Calculated properties

| Crystal | Case | Theory | Remark | Result |
|---|---|---|---|---|
| Si(111) with one H bonded to every outermost Si atom | etch step (*Si)SiH3 + H2O(g) → *SiH + SiH3(OH)(g) (H2O breaking the last Si-Si back bond), cell area 1.15 nm² | transition-state theory on ωB97M-V//r2SCAN+rVV10 with a CCSD(T) cluster correction | r2SCAN+rVV10 missed its lab check on barriers | log10 of the rate per empty site in s⁻¹ for gas-phase reactant at 1 Torr crossing the barrier at 25 °C -23.2; log10 of the rate per empty site in s⁻¹ for gas-phase reactant at 1 Torr crossing the barrier at 250 °C -12.3; log10 of the rate per empty site in s⁻¹ for gas-phase reactant at 1 Torr crossing the barrier at 600 °C -6.3; base-10 logarithm of the forward rate constant in s⁻¹ at 25 °C, with the adsorbed state as the initial state -16.5 |
| amorphous gallium zinc oxide with Ga:Zn = 1:1 | - | HSE06 | a learned potential made the glass; this method's gaps are too narrow, to judge by measurements; larger cells give narrower gaps | computed E$_g$ (incl. band tails) 2.94 eV |
| Hf(NEtMe)4 adsorbed on β-Si3N4(0001) with 6.0 NH2 and 6.0 NH per nm² | coverage 0.67 per nm², intact | r2SCAN+rVV10 | - | surface distortion energy 0.02 eV; adsorbate contribution to the deformation energy 0.19 eV; interaction energy (E$_{int}$) of the distorted fragments, adsorbate and surface -1.09 eV; nonlocal dispersion contribution to the adsorption energy -0.70 eV |
| free-standing 2H-MoS$_2$ ML with Zr at one Mo site and an H atom adsorbed beside it | - | rev-vdW-DF2 | the same atoms are lower as another defect; not checked against measurements | formation energy when neutral (from hcp Zr, H2 gas and bcc Mo) 0.00 eV |